DFT results

crystal; symmetry; theory; result
tetragonal Sr₄SbTe₂Br; I4/mmm, no. 139; r²SCAN+rVV10; "Sb 5s orbital occupancy per atom 1.8; antimony 5s band centre (filled states only, valence band top at zero) -7.62 eV; Sb 5p orbital occupancy per atom 5.0; antimony 5p band centre (filled states only, valence band top at zero) -0.59 eV; Te 5s orbital occupancy per atom 1.8; tellurium 5s band centre (filled states only, valence band top at zero) -10.54 eV"
tetragonal Co₃Y₂P₄; P-4m2, no. 115; r²SCAN; "Y 4d orbital occupancy per atom 2.3; Co 3d orbital occupancy per atom 8.0; normalized first moment of the occupied Co 3d projected density of states about E_F -2.19 eV; P 3p orbital occupancy per atom 3.6; normalized first moment of the occupied P 3p projected density of states about E_F -4.60 eV"
orthorhombic AlScSi; Cmcm, no. 63; r²SCAN; "Sc 3d orbital occupancy per atom 2.0; normalized first moment of the occupied Sc 3d projected density of states about E_F -2.07 eV; Al 3p orbital occupancy per atom 2.2; normalized first moment of the occupied Al 3p projected density of states about E_F -4.47 eV; Si 3p orbital occupancy per atom 3.1; normalized first moment of the occupied Si 3p projected density of states about E_F -3.27 eV"
monoclinic Sn₃GaIn₂; C2/m, no. 12; r²SCAN; "Ga 4p orbital occupancy per atom 2.1; normalized first moment of the occupied Ga 4p projected density of states about E_F -3.68 eV; Sn 5s orbital occupancy per atom 1.4; normalized first moment of the occupied Sn 5s projected density of states about E_F -6.93 eV; Sn 5p orbital occupancy per atom 2.4; normalized first moment of the occupied Sn 5p projected density of states about E_F -2.87 eV"
tetragonal RuVNbTa; P4mm, no. 99; r²SCAN; "Ru 4d orbital occupancy per atom 7.3; normalized first moment of the occupied Ru 4d projected density of states about E_F -3.19 eV"
GdPdAuSi2; I-4m2; r²SCAN; "Gd 5d orbital occupancy per atom 2.2; normalized first moment of the occupied Gd 5d projected density of states about E_F -2.84 eV; Gd 4f orbital occupancy per atom 7.1; normalized first moment of the occupied Gd 4f projected density of states about E_F -5.54 eV; Pd 4d orbital occupancy per atom 9.3; normalized first moment of the occupied Pd 4d projected density of states about E_F -3.67 eV"
tetragonal Pd₅ZrGe; P4/mmm, no. 123; r²SCAN; "Ge 4p orbital occupancy per atom 2.9; normalized first moment of the occupied Ge 4p projected density of states about E_F -4.41 eV"
monoclinic LaK₂SbTe₄; P2/m, no. 10; r²SCAN+rVV10; "K 3p orbital occupancy per atom 6.0; potassium 3p band centre (filled states only, valence band top at zero) -13.65 eV; La 5d orbital occupancy per atom 1.8; La 4f orbital occupancy per atom 0.2; lanthanum 4f band centre (filled states only, valence band top at zero) -0.75 eV; Sb 5s orbital occupancy per atom 2.0"
cubic AlPd₁₂La₄; Im-3m, no. 229; r²SCAN; "La 5d orbital occupancy per atom 2.0; normalized first moment of the occupied La 5d projected density of states about E_F -3.35 eV; La 4f orbital occupancy per atom 0.2; normalized first moment of the occupied La 4f projected density of states about E_F -2.94 eV; Pd 4d orbital occupancy per atom 9.3; normalized first moment of the occupied Pd 4d projected density of states about E_F -3.33 eV"
tetragonal Au₅Ta; P4/mmm, no. 123; r²SCAN; "Ta 5d orbital occupancy per atom 4.1; normalized first moment of the occupied Ta 5d projected density of states about E_F -2.66 eV; Au 5d orbital occupancy per atom 9.7; normalized first moment of the occupied Au 5d projected density of states about E_F -4.55 eV"
triclinic C₂₂H₂₄CoN₄O₈; P-1, no. 2; r²SCAN+rVV10; "N 2p orbital occupancy per atom 3.2; nitrogen 2p band centre (filled states only, valence band top at zero) -5.94 eV; H 1s orbital occupancy per atom 0.6; hydrogen 1s band centre (filled states only, valence band top at zero) -7.24 eV; Co 3d orbital occupancy per atom 7.2; cobalt 3d band centre (filled states only, valence band top at zero) -1.69 eV"
La2NiAu3; Pmm2; r²SCAN; "Au 5d orbital occupancy per atom 9.6; normalized first moment of the occupied Au 5d projected density of states about E_F -4.88 eV"
tetragonal CdLi₂I₄; I-4, no. 82; r²SCAN+rVV10; "Cd 4d orbital occupancy per atom 10; cadmium 4d band centre (filled states only, valence band top at zero) -7.55 eV; I 5p orbital occupancy per atom 5.6; iodine 5p band centre (filled states only, valence band top at zero) -1.20 eV"
hexagonal Pt₂IrMg₃La₃; P-62m, no. 189; r²SCAN; "La 5d orbital occupancy per atom 2.4; normalized first moment of the occupied La 5d projected density of states about E_F -2.47 eV; La 4f orbital occupancy per atom 0.2; normalized first moment of the occupied La 4f projected density of states about E_F -2.17 eV; Ir 5d orbital occupancy per atom 8.5; normalized first moment of the occupied Ir 5d projected density of states about E_F -2.33 eV"
monoclinic GdPb₂SbO₆; C2/m, no. 12; r²SCAN; "O 2p orbital occupancy per atom 5.0; oxygen 2p band centre (filled states only, valence band top at zero) -2.25 eV"
HfMoIr6; P4/mmm; r²SCAN; "Hf 5d orbital occupancy per atom 3.1; normalized first moment of the occupied Hf 5d projected density of states about E_F -3.72 eV; Mo 4d orbital occupancy per atom 5.1; normalized first moment of the occupied Mo 4d projected density of states about E_F -3.83 eV; Ir 5d orbital occupancy per atom 7.9; normalized first moment of the occupied Ir 5d projected density of states about E_F -3.59 eV"